Computed values

| Crystal | Space group | Functional | Result |
|---|---|---|---|
| hafnium(IV) selenide (HfSe2) | P63/mmc, hexagonal | DFT-LDA | volume per atom 23.3 Å³ per atom |
| Lu2YLaO6 | P-3m1, trigonal | DFT (PBEsol) | mh* (harmonic average over directions) 1.171 m_0 |